orthorhombic Ta$_{2}$CN (Amm2, #38) by DFT-HSE06 => density of states N(E) averaged over approximately E$_{F}$ ± 0.4 eV 0.237 states/eV per atom
tetragonal TaVCu$_{6}$Zn$_{4}$ (I4/mmm, #139), at 20 GPa by AM05 => density of states N(E) averaged over approximately E$_{F}$ ± 0.4 eV 0.448 states/eV per atom
Ru2Ni3 (C2/m) by PBEsol+SOC => density of states N(E) averaged over approximately E$_{F}$ ± 0.4 eV 1.516 states/eV per atom, largest local spin magnetic moment μ$_{spin}$ 0.483 μ_B, maximum on-site orbital magnetic moment (absolute value) 0.043 μ_B
Hf3Ti3In2 (C222) by HISS (remark: doubtful: the average over energy may be far from the value at the Fermi level itself, and can even change the other way) => density of states N(E) averaged over approximately E$_{F}$ ± 0.4 eV 0.593 states/eV per atom
orthorhombic VCr$_{3}$ (Immm, #71) by BEEF-vdW => density of states N(E) averaged over approximately E$_{F}$ ± 0.4 eV 0.664 states/eV per atom
trigonal HgPd$_{2}$Cu$_{3}$ (P$\bar{3}$m1, #164) by DFT-HSE06 => density of states N(E) averaged over approximately E$_{F}$ ± 0.4 eV 0.263 states/eV per atom, highest Γ-point phonon frequency of the simulation cell 196.2 cm⁻¹
CrCu3Te4 (P-43m) by MS-B86bl => density of states N(E) averaged over approximately E$_{F}$ ± 0.4 eV 0.479 states/eV per atom, spin polarisation of the electronic states near the Fermi level 25.52 %, largest local spin magnetic moment μ$_{spin}$ 2.196 μ_B
tetragonal Y$_{3}$PdLi$_{2}$ (P4/mmm, #123) by SCAN => density of states N(E) averaged over approximately E$_{F}$ ± 0.4 eV 0.889 states/eV per atom
Y6Al2CrN3 (C2/m) by DFT-r2SCAN (remark: not the ground state) => density of states N(E) averaged over approximately E$_{F}$ ± 0.4 eV 0.513 states/eV per atom, spin polarisation of the electronic states near the Fermi level 4.18 %, largest local spin magnetic moment μ$_{spin}$ 4.438 μ_B
cubic Mg$_{4}$Sc$_{3}$Ag (Im$\bar{3}$m, #229) by r2SCAN-L => density of states N(E) averaged over approximately E$_{F}$ ± 0.4 eV 0.860 states/eV per atom
trigonal HfNbMoN$_{3}$ (P312, #149) by HISS => density of states N(E) averaged over approximately E$_{F}$ ± 0.4 eV 0.126 states/eV per atom
monoclinic Hf$_{5}$ZrC (Cm, #8) by DFT-PBEsol => density of states N(E) averaged over approximately E$_{F}$ ± 0.4 eV 0.854 states/eV per atom, Voigt–Reuss–Hill shear modulus 67.42 GPa, polycrystalline Young's modulus (Hill) 170.9 GPa, highest Γ-point phonon frequency of the simulation cell 572.5 cm⁻¹, mixing enthalpy with respect to P$\bar{3}$1m Hf$_{6}$C and P$\bar{3}$1m Zr$_{6}$C 0.673 meV per atom, Hill-averaged Poisson ratio 0.267
orthorhombic Sr$_{4}$NiPtCu$_{2}$P$_{4}$ (Imm2, #44) by DFT-HSE06 (remark: doubtful) => density of states N(E) averaged over approximately E$_{F}$ ± 0.4 eV 0.193 states/eV per atom
hexagonal Hf$_{5}$TiS$_{6}$ (P$\bar{6}$2m, #189) by r2SCAN+SOC => density of states N(E) averaged over approximately E$_{F}$ ± 0.4 eV 0.133 states/eV per atom
monoclinic CaGe$_{2}$As$_{2}$ (C2/m, #12) by r2SCAN+rVV10 => density of states N(E) averaged over approximately E$_{F}$ ± 0.4 eV 0.081 states/eV per atom, highest Γ-point phonon frequency of the simulation cell 230.8 cm⁻¹
Nb4AgPd (Cmmm) by DFT-r2SCAN => density of states N(E) averaged over approximately E$_{F}$ ± 0.4 eV 0.651 states/eV per atom, highest Γ-point phonon frequency of the simulation cell 243.6 cm⁻¹, mixing enthalpy with respect to Fmmm Nb$_{2}$Pd and Fmmm Nb$_{2}$Ag -2.056 meV per atom
hexagonal TaPbSe$_{2}$ (P$\bar{6}$m2, #187) by DFT (LDA) => density of states N(E) averaged over approximately E$_{F}$ ± 0.4 eV 0.426 states/eV per atom
trigonal ordered PbSi$_{0.5}$Ge$_{1.5}$ (P3m1, #156) by DFT-r2SCAN => density of states N(E) averaged over approximately E$_{F}$ ± 0.4 eV 0.129 states/eV per atom
orthorhombic Pt$_{4}$AgCu$_{5}$ (Pmmm, #47) by BLYP => density of states N(E) averaged over approximately E$_{F}$ ± 0.4 eV 0.776 states/eV per atom
tetragonal MnCoAl$_{4}$ (P4/mmm, #123) by DFT-r2SCAN => density of states N(E) averaged over approximately E$_{F}$ ± 0.4 eV 0.267 states/eV per atom, spin polarisation of the electronic states near the Fermi level -58.17 %, highest Γ-point phonon frequency of the simulation cell 455.7 cm⁻¹, largest local spin magnetic moment μ$_{spin}$ 1.043 μ_B
cubic PtInSn (F$\bar{4}$3m, #216) by LDA (VWN) (remark: doubtful) => density of states N(E) averaged over approximately E$_{F}$ ± 0.4 eV 0.352 states/eV per atom
VPd2Cd (Cmmm) by DFT-PBEsol => density of states N(E) averaged over approximately E$_{F}$ ± 0.4 eV 0.748 states/eV per atom, highest Γ-point phonon frequency of the simulation cell 276.6 cm⁻¹
trigonal Ca$_{3}$NbSn$_{2}$O$_{9}$ (P$\bar{3}$m1, #164) by HISS (remark: doubtful: the run may have ended in a false, metastable or unconverged electronic or spin state) => density of states N(E) averaged over approximately E$_{F}$ ± 0.4 eV 0.164 states/eV per atom
orthorhombic YCo$_{2}$P$_{2}$ (Fmmm, #69) by r2SCAN+rVV10 => density of states N(E) averaged over approximately E$_{F}$ ± 0.4 eV 0.339 states/eV per atom, spin polarisation of the electronic states near the Fermi level 3.78 %, largest local spin magnetic moment μ$_{spin}$ 0.841 μ_B